Simulation summary

compound	symmetry	functional	remark	heat of formation [eV/atom]
Ti2Sn	P-62m	LDA	-	-0.24
AlTlSb<sub>2</sub>	I-42d	MS-B86bl	-	-0.03
Al4PAs2Sb	I-42m	LDA	doubtful: it includes the strain energy of another functional's geometry	-0.40
Al<sub>2</sub>B<sub>3</sub>P<sub>5</sub>	Imm2	LDA	doubtful: it includes the strain energy of another functional's geometry	-0.35
InSi<sub>3</sub>C<sub>3</sub>N	Pm	r²SCAN	-	-0.28
P<sub>2</sub>Te<sub>2</sub>S	R-3m	HSE06+D3(BJ)	-	0.10
BAl4PSb4	R3m	MS-PBEl	-	-0.04
RuRh3	P4/mmm	RPA@r²SCAN	-	0.02
Pb<sub>4</sub>CoCuAg<sub>2</sub>N<sub>2</sub>	I4/mmm	LDA	doubtful: it includes the strain energy of another functional's geometry	0.26
Sr<sub>2</sub>CdBi<sub>2</sub>	Cmc2<sub>1</sub>	PET-OMat-S (machine-learned potential)	-	-0.70
Hf<sub>3</sub>TiCN<sub>3</sub>	Pm-3m	GGA-PBEsol	-	-1.66
In2Si	I4/mcm	rMS-RPBEl	doubtful: it includes the strain energy of another functional's geometry	0.28
Hf<sub>2</sub>MoPd	Fm-3m	SCAN	-	-0.50
Na2PdF6	P-3m1	r²SCAN	-	-2.19
Ta2Ru	I4/mmm	GGA-PBEsol	-	-0.27
Rb<sub>4</sub>Br<sub>2</sub>IClF<sub>4</sub>	Amm2	GGA-PBEsol	-	-1.88